Calculations on ZrSnO4 [I41/a] with RPA@r2SCAN (remark: doubtful: the cell and its end members may not have kept one structure) yield an enthalpy of mixing ΔH_mix from the P42/nmc end members ZrO₂ and SnO₂ of -28.15 meV per atom.